Simulation summary

alpha-Al2O3, W interstitial, charge +2, spin 1, about S6 symmetry, nucleus: O with 4 Al at 1.86 to 1.97 Å, 4.26 Å from the atom with the most spin, mean of 6 alike
functional: hybrid DFT (HSE06)
¹⁷O isotropic hyperfine coupling constant: -0.60 MHz
electron–nuclear dipolar coupling constant T for ¹⁷O (A∥ = A_iso + 2T): -0.24 MHz
nuclear quadrupole coupling constant of ¹⁷O: 2.22 MHz
η_Q: 0.78
∫(ρ↑ − ρ↓) dV over the atom's Voronoi cell: 0.002 electrons
spin-up minus spin-down p occupation in the atom's PAW sphere: 0.001 electrons

ferroelectric orthorhombic HfO2, complex formed by Y at the Hf position and Zr at the Hf position, charge +1, spin 1, about C1 symmetry, nucleus: O with 3 Hf at 2.06 to 2.30 Å and 1 O at 2.31 Å, 2.81 Å from the atom with the most spin
functional: PBEsol on HSE06 geometries
remark: the electron may be partly the host's own
¹⁷O isotropic hyperfine coupling constant: -13.3 MHz
electron–nuclear dipolar coupling constant T for ¹⁷O (A∥ = A_iso + 2T): -25.7 MHz
nuclear quadrupole coupling constant of ¹⁷O: -5.07 MHz
∫(ρ↑ − ρ↓) dV over the atom's Voronoi cell: 0.339 electrons

m-O2Zr, complex formed by Al at the Zr position and F at the O position, charge +1, spin 1/2, on the O site with 3 Zr at a mean 2.09 Å, about C1 symmetry, nucleus: O with 4 Zr at 2.15 to 2.32 Å, 2.55 Å from the atom with the most spin
functional: PBEsol on HSE06 geometries
remark: a lower, rearranged state exists
¹⁷O isotropic hyperfine coupling constant: -4.74 MHz
electron–nuclear dipolar coupling constant T for ¹⁷O (A∥ = A_iso + 2T): -4.86 MHz
nuclear quadrupole coupling constant of ¹⁷O: -0.89 MHz
∫(ρ↑ − ρ↓) dV over the atom's Voronoi cell: 0.029 electrons

ordered Hf0.5Zr0.5O2 [Pc, no. 7], complex formed by Si at the Hf position and a native O interstitial, polar orthorhombic phase, Hf and Zr in alternate (001) planes, charge -1, spin 1/2, about C1 symmetry, nucleus: O with 2 Zr at 2.03 to 2.18 Å and 1 Hf at 2.12 Å, 4.57 Å from the atom with the most spin
functional: PBEsol on HSE06 geometries
remark: this charge is never the stable one
¹⁷O isotropic hyperfine coupling constant: -3.96 MHz
electron–nuclear dipolar coupling constant T for ¹⁷O (A∥ = A_iso + 2T): -4.27 MHz
nuclear quadrupole coupling constant of ¹⁷O: 1.20 MHz
∫(ρ↑ − ρ↓) dV over the atom's Voronoi cell: 0.026 electrons

β-Ga2O3 [C2/m, no. 12], complex formed by C at the O position and C at the O position, charge +1, spin 1/2, on the O site with 3 Ga at a mean 1.91 Å and the O site with 3 Ga at a mean 1.91 Å, about Ci symmetry, nucleus: O with 4 Ga at 1.90 to 2.11 Å, 3.18 Å from the atom with the most spin, mean of 2 alike
functional: DD-PBE0 on HSE06 geometries
¹⁷O isotropic hyperfine coupling constant: -10.5 MHz
electron–nuclear dipolar coupling constant T for ¹⁷O (A∥ = A_iso + 2T): -2.33 MHz
nuclear quadrupole coupling constant of ¹⁷O: -2.60 MHz
∫(ρ↑ − ρ↓) dV over the atom's Voronoi cell: 0.015 electrons

alpha-quartz SiO2 [P3221], S on O's site next to interstitial Na, charge 0, spin 1/2, about C1 symmetry, nucleus: O with 2 Si at 1.59 to 1.70 Å and 1 Na at 2.17 Å, 1.7 Å from the atom with the most spin
functional: PBEsol on HSE06 geometries
¹⁷O isotropic hyperfine coupling constant: -34.2 MHz
electron–nuclear dipolar coupling constant T for ¹⁷O (A∥ = A_iso + 2T): -2.14 MHz
nuclear quadrupole coupling constant of ¹⁷O: -5.46 MHz
∫(ρ↑ − ρ↓) dV over the atom's Voronoi cell: 0.019 electrons